Si3CGe2 (space group P3m1), neutral F interstitial, 24-atom cell by DFT-PBEsol -> maximum displacement of a host atom from its unrelaxed position 1.034 angstrom
rocksalt CdS(001) (space group Fm-3m, No. 225), film thickness 16.2 Å by DFT (LDA) -> surface formation energy 0.48 J m⁻²
Ge2HfSi2Ti (space group C2, No. 5) by PET-OMat-S (machine-learned potential) -> lowest q = 0 optical phonon frequency ν_opt (minus sign if imaginary) 114.9 1/cm
RuIr (space group P4/mmm), (110) surface, 7.6 Å film by DFT-PBE -> electronic density of states near the Fermi level (within about 0.2 eV) 1.249 states/eV per atom
Si3Ge2Sn (space group Imm2), (010) surface, 4.0 Å film, hydrogen-capped by DFT-PBEsol -> CBM depth below vacuum 3.29 eV
ordered NiGe0.5Si0.5 (space group P21, No. 4) by DFT-PBE (remark: doubtful: it includes the strain energy of another functional's geometry) -> formation energy -0.22 eV/atom
A15 GaNb3, Si_Ga defect, site fraction 1/8 by DFT-PBEsol -> electronic density of states near the Fermi level (within about 0.4 eV) 1.204 states/eV per atom
Li2N2Zr(10-11) (space group P-3m1, No. 164), film thickness 7.5 Å by DFT-PBE -> CBM depth below vacuum 2.41 eV